Calculated properties

2H-SiC, one carbon and one silicon atom with their lattice sites swapped, charge: 0 / r2SCAN meta-GGA / energy to exchange two nearby atoms 5.96 eV
MoPt₂ [Immm], one molybdenum and one platinum atom with their lattice sites swapped, charge: 0 / r2SCAN meta-GGA / energy to exchange two nearby atoms 1.40 eV